First-principles data

Task: estimate the DFT (r2SCAN) result for the Frank–Shockley partial in InN in P6₃mc (Burgers vector b = 1/6⟨2-203⟩, dislocation line ∥ ⟨11-20⟩, stacking fault plane (0001), most stable core found, periodic dipole array, core–core distance 15 Å) (remark: not checked against measurements; the cell has little or no gap, so it may not be converged).
Answer: minimum bond angle at the In core 81 degrees and upper limit of the bond-angle range at the In core 133 degrees

Task: estimate the DFT (r2SCAN) result for the Lomer edge dislocation in C in Fd3̄m (Burgers vector 1/2⟨110⟩, line along ⟨110⟩, glide plane (001), core structure: 5/7 ring, dipole array with cores 12 Å apart) (remark: not checked against measurements; the crystal between the cell's cores is strongly sheared).
Answer: min. core bond angle 98 degrees, max. bond angle in the core region 129 degrees, min. ΔV_Voronoi/V_bulk at the core -14.0 % and max. ΔV/V_bulk of the atomic Voronoi cells at the core 29.5 %

Task: estimate the DFT (r2SCAN) result for the basal 90° Shockley partial in GaN in P6₃mc (dislocation with 1/3⟨1-100⟩ Burgers vector on the (0001) slip plane, line parallel to ⟨11-20⟩, core configuration of lowest energy found, periodic dipoles with 15 Å between cores) (remark: not checked against measurements).
Answer: minimum bond angle at the N core 96 degrees, upper limit of the bond-angle range at the N core 127 degrees, minimum Voronoi atomic volume deviation from the bulk value in the N dislocation core -6.5 % and most positive relative deviation of an atom's Voronoi cell volume from its bulk value at the N core 10.9 %

Q: What does DFT (r2SCAN) give for the perfect 60° dislocation in InAs in F4̄3m (Burgers vector 1/2⟨110⟩, line along ⟨110⟩, glide plane (111), core structure: glide set, with a 5/7 ring and a single period, dipole array with cores 21 Å apart) (remark: not checked against measurements; the cell has little or no gap, so it may not be converged)?
A: The minimum bond angle at the In core is 92 degrees and the upper limit of the bond-angle range at the In core is 145 degrees.

Task: estimate the DFT (r2SCAN) result for the basal 30° Shockley partial in AlN in P6₃mc (Burgers vector 1/3⟨1-100⟩, line along ⟨11-20⟩, glide plane (0001), core structure: Al core: glide set, with its core atoms paired along the line; N core: glide set, unreconstructed, dipole array with cores 14 Å apart) (remark: not checked against measurements; the cell has little or no gap, so it may not be converged).
Answer: minimum bond angle at the N core 97 degrees and upper limit of the bond-angle range at the N core 133 degrees

Task: estimate the DFT (r2SCAN) result for the perfect screw dislocation in AlP in F4̄3m (Burgers vector 1/2⟨110⟩, line along ⟨110⟩, core structure: shuffle set, in the middle of a six-membered ring, dipole array with cores 19 Å apart) (remark: not checked against measurements).
Answer: min. core bond angle 90 degrees, max. bond angle in the core region 131 degrees, min. ΔV_Voronoi/V_bulk at the core -2.6 % and max. ΔV/V_bulk of the atomic Voronoi cells at the core 1.0 %

Q: What does DFT (r2SCAN) give for the 90° Shockley partial in AlAs in F4̄3m (Burgers vector 1/6⟨112⟩, line along ⟨110⟩, glide plane (111), core structure: glide set, with the double-period reconstruction, dipole array with cores 20 Å apart) (remark: not checked against measurements)?
A: The minimum bond angle at the As core is 94 degrees, the upper limit of the bond-angle range at the As core is 133 degrees, the minimum Voronoi atomic volume deviation from the bulk value in the As dislocation core is -6.1 % and the most positive relative deviation of an atom's Voronoi cell volume from its bulk value at the As core is 6.3 %.

Task: estimate the DFT (r2SCAN) result for the Frank partial of interstitial type in BP in F-43m (Burgers vector 1/3⟨111⟩, line along ⟨110⟩, fault plane (111), core structure: 5/7 ring, with every atom fourfold, dipole array with cores 16 Å apart) (remark: not checked against measurements; the cell has little or no gap, so it may not be converged).
Answer: minimum bond angle at the P core 83 degrees and upper limit of the bond-angle range at the P core 141 degrees

Q: What does DFT (r2SCAN) give for the Frank partial of interstitial type in GaP in F-43m (Burgers vector 1/3⟨111⟩, line along ⟨110⟩, fault plane (111), lowest core structure found, dipole array with cores 19 Å apart) (remark: not checked against measurements; the cell has little or no gap, so it may not be converged)?
A: The minimum bond angle at the Ga core is 85 degrees and the upper limit of the bond-angle range at the Ga core is 136 degrees.

Task: estimate the DFT (r2SCAN) result for the Lomer edge dislocation in ZnS in F4̄3m (b = 1/2⟨110⟩, line direction ⟨110⟩, slip plane (001), lowest-energy core found, periodic dislocation dipole, core separation 19 Å) (remark: not checked against measurements; the crystal between the cell's cores is strongly sheared).
Answer: minimum bond angle at the Zn core 82 degrees, upper limit of the bond-angle range at the Zn core 140 degrees, minimum Voronoi atomic volume deviation from the bulk value in the Zn dislocation core -7.8 % and most positive relative deviation of an atom's Voronoi cell volume from its bulk value at the Zn core 22.2 %

Q: What does DFT (r2SCAN) give for the perfect screw dislocation in GaAs in F4̄3m (Burgers vector 1/2⟨110⟩, line along ⟨110⟩, core structure: shuffle set, in the middle of a six-membered ring, dipole array with cores 20 Å apart) (remark: not checked against measurements)?
A: The min. core bond angle is 90 degrees, the max. bond angle in the core region is 131 degrees, the min. ΔV_Voronoi/V_bulk at the core is -2.2 % and the max. ΔV/V_bulk of the atomic Voronoi cells at the core is 1.8 %.

Q: What does DFT (r2SCAN) give for the 30° Shockley partial in CdTe in F4̄3m (Burgers vector 1/6⟨112⟩, line along ⟨110⟩, glide plane (111), core structure: glide set, unreconstructed, dipole array with cores 22 Å apart) (remark: not checked against measurements)?
A: The minimum bond angle at the Te core is 80 degrees, the upper limit of the bond-angle range at the Te core is 142 degrees, the minimum Voronoi atomic volume deviation from the bulk value in the Te dislocation core is -2.7 % and the most positive relative deviation of an atom's Voronoi cell volume from its bulk value at the Te core is 6.2 %.

Q: What does DFT (r2SCAN) give for the Frank partial of interstitial type in InP in F4̄3m (Burgers vector b = 1/3⟨111⟩, dislocation line ∥ ⟨110⟩, stacking fault plane (111), most stable core found, periodic dipole array, core–core distance 21 Å) (remark: not checked against measurements; the cell has little or no gap, so it may not be converged)?
A: The minimum bond angle at the In core is 82 degrees and the upper limit of the bond-angle range at the In core is 138 degrees.

Q: What does DFT (r2SCAN) give for the perfect screw dislocation in BAs in F4̄3m (Burgers vector 1/2⟨110⟩, line along ⟨110⟩, core structure: shuffle set, in the middle of a six-membered ring, dipole array with cores 17 Å apart) (remark: not checked against measurements)?
A: The min. core bond angle is 93 degrees, the max. bond angle in the core region is 127 degrees, the min. ΔV_Voronoi/V_bulk at the core is -2.0 % and the max. ΔV/V_bulk of the atomic Voronoi cells at the core is 3.6 %.

Q: What does DFT (r2SCAN) give for the Frank partial of interstitial type in ZnTe in F4̄3m (Burgers vector b = 1/3⟨111⟩, dislocation line ∥ ⟨110⟩, stacking fault plane (111), most stable core found, periodic dipole array, core–core distance 22 Å) (remark: not checked against measurements)?
A: The minimum bond angle at the Te core is 86 degrees, the upper limit of the bond-angle range at the Te core is 131 degrees, the minimum Voronoi atomic volume deviation from the bulk value in the Te dislocation core is -5.8 % and the most positive relative deviation of an atom's Voronoi cell volume from its bulk value at the Te core is 20.7 %.

Q: What does DFT (r2SCAN) give for the perfect 60° dislocation in SiC in F-43m (Burgers vector 1/2⟨110⟩, line along ⟨110⟩, glide plane (111), core structure: Si core: glide set, with a 5/7 ring and its core atoms paired along the line; C core: glide set, with a 5/7 ring and a single period, dipole array with cores 15 Å apart) (remark: not checked against measurements)?
A: The minimum bond angle at the C core is 97 degrees, the upper limit of the bond-angle range at the C core is 142 degrees, the minimum Voronoi atomic volume deviation from the bulk value in the C dislocation core is -11.2 % and the most positive relative deviation of an atom's Voronoi cell volume from its bulk value at the C core is 14.0 %.